Computed values

According to CCSD(T)//ωB97X-D3(BJ), the gas-phase dissociative ionization e⁻ + InMe(NH2) → In(NH2) + CH3⁺ + 2 e⁻ (remark: not checked against measurements) has a 0 K thermochemical threshold energy of 10.54 eV.
At the PBE0-D3(BJ)//ωB97X-D3(BJ) level, the gas-phase dissociative electron attachment e⁻ + SiH → Si + H⁻ (remark: not checked against measurements) shows a 0 K thermochemical threshold energy of 2.39 eV.
According to CCSD(T)//ωB97X-D3(BJ), O⁺ fragment ion production via e⁻ + AsOF3 → AsF3 + O⁺ + 2e⁻ in the gas phase (remark: not checked against measurements) has a 0 K thermochemical threshold energy of 16.47 eV.
According to ωB97M-V//ωB97X-D3(BJ), the gas-phase electron-impact dissociative ionization RuH4 + e⁻ → RuH3⁺ (rearranged) + H + 2e⁻ (remark: not checked against measurements) has a 0 K thermochemical threshold energy of 10.52 eV.
According to CCSD(T)//ωB97X-D3(BJ), the gas-phase ion-pair formation e⁻ + nPr → CH3CH2CH⁺ (rearranged) + H⁻ + e⁻ (parent molecule: propyl radical) (remark: not checked against measurements) has a 0 K thermochemical threshold energy of 10.34 eV.
At the PBE0-D3(BJ)//ωB97X-D3(BJ) level, the gas-phase dissociative ionization e⁻ + tBuCOOH → tBu + HOCO⁺ + 2 e⁻ (parent molecule: pivalic acid) shows a 0 K thermochemical threshold energy of 11.73 eV.
At the CCSD(T)//ωB97X-D3(BJ) level, the gas-phase dissociative ionization e⁻ + AlH2(SiMe3) → AlH2⁺ + SiMe3 + 2 e⁻ (remark: not checked against measurements) shows a 0 K thermochemical threshold energy of 10.05 eV.
At the r2SCAN-D4//ωB97X-D3(BJ) level, the gas-phase dissociative ionization e⁻ + RuCpH(CO)2 → RuCpH(CO)⁺ + CO + 2 e⁻ (remark: not checked against measurements) shows a 0 K thermochemical threshold energy of 10.00 eV.